Simulation summary

Na2 Sb1 Te4 Y1 [P2/m, #10] by r²SCAN+rVV10 shifted to the HSE06 gap -> theoretical absorption onset relative to the band gap 0.49 eV, direct optical absorption onset E<sub>onset</sub> at 10 μm⁻¹ 2.17 eV, direct contribution to the absorption coefficient at 589 nm 5.3 per μm, ideal solar cell efficiency η (thickness L = 0.5 μm, direct absorption) 18.4 %
Bi3 Cr1 O7 [C222<sub>1</sub>, #20] by r²SCAN+U shifted to the HSE06 gap -> theoretical absorption onset relative to the band gap 0.02 eV, direct optical absorption onset E<sub>onset</sub> at 10 μm⁻¹ 0.90 eV, direct contribution to the absorption coefficient at 589 nm 19 per μm, ideal solar cell efficiency η (thickness L = 0.5 μm, direct absorption) 20.3 %